Computed values

Ag2CaTe2 (P-3m1) by r2SCAN+rVV10 -> mean Bader charge (Ag) 0.18 e, mean Bader charge (Ca) 1.46 e, mean Bader charge (Te) -0.91 e
Ir2TiMg3 (Fd-3m) by r2SCAN meta-GGA -> permittivity at 633 nm (ε1) 15, permittivity at 633 nm (ε2) 21
Mo3Se4S2 (P3m1) by r2SCAN+rVV10 -> electron density of states mass 1.4 m_e, effective density of conduction states at 300 K 4.3e+19 per cm³, distance to the next conduction band 0.91 eV, hole mass 1.2 m_e, hole density of states mass 1.1 m_e, effective density of valence states at 300 K 2.8e+19 per cm³
Rh2YCaAs2 (P-3m1) by r2SCAN meta-GGA -> mean Bader basin volume (Ca) 13.8 Å³, mean Bader basin volume (Y) 15.1 Å³, mean Bader basin volume (Rh) 23.4 Å³, mean Bader basin volume (As) 23.3 Å³
Sn3Sc2 (Fdd2) by r2SCAN meta-GGA -> nearest neighbours (Sc–Sn) 2.97 Å
SrFe3P4O14 (P2_1/c) by r2SCAN+U -> mean Bader basin volume (Sr) 17.3 Å³, mean Bader basin volume (Fe) 9.7 Å³, mean Bader basin volume (P) 2.8 Å³, mean Bader basin volume (O) 14.5 Å³
Ga2Pt2YLi (P-3m1) by r2SCAN meta-GGA -> electrons per atom (filled shells, Y 4d) 1.9, band centre from the Fermi level (filled shells, Y 4d) -2.78 eV, electrons per atom (filled shells, Pt 5d) 9.0, band centre from the Fermi level (filled shells, Pt 5d) -3.61 eV, electrons per atom (filled shells, Ga 4s) 1.2, band centre from the Fermi level (filled shells, Ga 4s) -6.83 eV
La2MgCu3Zn4 (P-4m2) by r2SCAN meta-GGA -> permittivity at 633 nm (ε1) -7.2, permittivity at 633 nm (ε2) 12
Sn4CuNi3Sr2 (P-4m2) by r2SCAN meta-GGA -> plasma frequency 4.45 eV, rms Fermi velocity 5.72 ×10⁵ m/s, resistivity times mean free path 14.9 ×10⁻¹⁶ Ω m², lowest plasma frequency 3.45 eV, highest plasma frequency 4.88 eV, resistivity times mean free path along best axis 12.0 ×10⁻¹⁶ Ω m²
CaAgTl2Cl5 (Cmc2_1) by r2SCAN+rVV10 -> distance to the next valence band 0.00 eV
LaCrP2O8 (P-3) by r2SCAN+U -> mean spins with what they induce (Cr) 3 μB
C24H22N2O22V2 (P-1) by r2SCAN+rVV10 -> electrons per atom (filled shells, C 2p) 2.2, band centre from the valence band top (filled shells, C 2p) -6.30 eV, electrons per atom (filled shells, O 2p) 4.7, band centre from the valence band top (filled shells, O 2p) -5.12 eV